Calculated properties

Within PBE+D3(BJ), Ca$_{3}$Ga$_{2}$O$_{5}$Cl$_{2}$ in I4/mmm, no. 139 is found to have a unit-cell parameter a of 3.829 Å, a unit-cell edge length c of 23.14 Å, a mass density of 4.018 g/cm3, a mean distance to the closest neighbouring atom of 2.221 Å, a d$_{min}$(Ca–first shell) of 2.401 Å and a maximum first-shell bond length around calcium of 2.894 Å.
TaVP2 in Imm2 was studied in MACE-MPA-0 (machine-learned potential), where its lowest Γ-point phonon frequency excluding acoustic modes (imaginary reported as negative) equals 160.2 cm⁻¹.